According to WC, Sn3SSeTe in P3m1 has an E_f of -0.39 eV atom⁻¹.